First-principles data

When Y2IrSi2 (C2/m) is calculated with DFT (PBEsol), the calculated VBM–CBM gap is 0.00 eV.